First-principles data

formula  symmetry  system  theory  result
Sr3DyO4  C2/m  -  r2SCAN+rVV10  reflectance difference between polarizations at 633 nm 7 points; imaginary part of the interband dielectric function averaged over 800–2500 nm 2.2; average C_abs/V of a small sphere in water (λ = 700–1350 nm) 55.7 μm² per μm³; average C_abs/V of a small sphere in water (λ = 400–700 nm) 5.3 μm² per μm³
yttrium aluminum oxide (YAlO)  P4/nmm  -  r²SCAN  reflectance difference between polarizations at 633 nm 65 points; redness minus yellowness (a* − b*) -2.0
La3PS2  Immm  -  r²SCAN  reflectance difference between polarizations at 633 nm 0 points; imaginary part of the interband dielectric function averaged over 800–2500 nm 1.6; average C_abs/V of a small sphere in water (λ = 700–1350 nm) 31.8 μm² per μm³; average C_abs/V of a small sphere in water (λ = 400–700 nm) 12.5 μm² per μm³
strontium yttrium hafnium nitride (SrYHf2N4)  Imma  -  r²SCAN  reflectance difference between polarizations at 633 nm 3 points; imaginary part of the interband dielectric function averaged over 800–2500 nm 0.6; average C_abs/V of a small sphere in water (λ = 700–1350 nm) 32.7 μm² per μm³; average C_abs/V of a small sphere in water (λ = 400–700 nm) 5.2 μm² per μm³
Nb2ON2F  Cmmm  -  r²SCAN  reflectance difference between polarizations at 633 nm 10 points; imaginary part of the interband dielectric function averaged over 800–2500 nm 5.7; average C_abs/V of a small sphere in water (λ = 700–1350 nm) 22.9 μm² per μm³; average C_abs/V of a small sphere in water (λ = 400–700 nm) 9.9 μm² per μm³
barium nickel oxide (Ba2NiO4)  I4/mmm  -  r²SCAN  reflectance difference between polarizations at 633 nm 21 points; imaginary part of the interband dielectric function averaged over 800–2500 nm 7.6; average C_abs/V of a small sphere in water (λ = 700–1350 nm) 15.1 μm² per μm³; average C_abs/V of a small sphere in water (λ = 400–700 nm) 23.1 μm² per μm³
ZnSc8Hf6N15  C2/m  wavelength: 633, thickness: 10  PBEsol  reflectance difference between polarizations at 633 nm 30 points; redness minus yellowness (a* − b*) 18
barium scandium telluride (Ba3ScTe5)  P6_3/mcm  -  r2SCAN+rVV10  reflectance difference between polarizations at 633 nm 16 points; redness minus yellowness (a* − b*) 2.0
Nb4O3N  Pm-3m  -  r²SCAN  reflectance difference between polarizations at 633 nm 0 points; imaginary part of the interband dielectric function averaged over 800–2500 nm 88.8; average C_abs/V of a small sphere in water (λ = 700–1350 nm) 1.6 μm² per μm³; average C_abs/V of a small sphere in water (λ = 400–700 nm) 10.8 μm² per μm³
strontium niobium oxide (Sr2NbO4)  I4/mmm  -  r2SCAN+rVV10  reflectance difference between polarizations at 633 nm 8 points
intermetallic PtAu2Al6  P-3m1  -  r²SCAN  reflectance difference between polarizations at 633 nm 2 points
MgIn4N5  I-4  wavelength: 633, thickness: 10  r2SCAN+rVV10  reflectance difference between polarizations at 633 nm 0 points